We ran scalar-relativistic PBE0 on an isolated neutral B–Ba atom pair (CM-frame energies, classical scattering off the repulsive wall of the lowest electronic state found) (remark: not checked against measurements) and found that its momentum-transfer cross section (at 100 eV) is 3.01 Å², its momentum-transfer cross section (at 300 eV) is 1.62 Å², its momentum-transfer cross section (at 1000 eV) is 0.736 Å² and its momentum-transfer cross section (at 3000 eV) is 0.309 Å².